Calculated properties

* unmodified TiC (100) surface, ordered monolayer of the thiol C18H38S (R-SH → RS* + ½ H2, R = octadecyl), coverage 5.36 molecules nm⁻², 1 per surface cell: BEEF-vdW on rev-vdW-DF2 geometries (remark: not checked against measurements) reaction energy per molecule (from the uncoated surface and the gas, negative if favourable) -1.31 eV, work function of the uncoated surface 4.64 eV
* bare anatase TiO2(101), ordered monolayer of the thiol C6HF5S (R-SH → RS* + H*, R = pentafluorophenyl, H* on a surface anion), 3.45 molecules per nm², 2 per cell: BEEF-vdW on rev-vdW-DF2 geometries (remark: not checked against measurements) reaction energy per molecule (from the uncoated surface and the gas, negative if favourable) -0.56 eV
* unmodified MgO (100) surface, ordered monolayer of the alcohol C12H26O (R-OH → RO* + H*, R = dodecyl, H* on a surface anion), coverage 3.79 molecules nm⁻², 1 per surface cell: rev-vdW-DF2 (remark: not checked against measurements; protons moved, so the layer isn't quite the equation's product) reaction energy per molecule (from the uncoated surface and the gas, negative if favourable) -1.61 eV, reaction energy per area (from the uncoated surface and the gas, negative if favourable) -6.1 eV/nm²
* clean Ir(111), ordered monolayer of the alkyne C6H10 (R-C≡CH → RCC* + ½ H2, R = butyl), coverage 5.24 molecules nm⁻², 1 per surface cell: r²SCAN+rVV10 on rev-vdW-DF2 geometries (remark: not checked against measurements; a thicker slab probably binds a little more strongly) reaction energy per molecule (from the uncoated surface and the gas, negative if favourable) -1.93 eV